Crystal, Case, Method, Remark, Gallium-69 hyperfine parameter along the principal axis of weakest coupling [MHz], ⁶⁹Ga A-tensor eigenvalue of intermediate magnitude [MHz], Gallium-69 hyperfine parameter along the principal axis of strongest coupling [MHz]
α-GaN, "Co interstitial (Co(i)), charge +1, spin 1, about C3v symmetry, nucleus: Ga with 4 N at 1.94 to 1.97 Å, 3.98 Å from the atom with the most spin, mean of 3 alike", HSE06, the isotropic part lacks core polarization, 11.1, 11.5, 14.8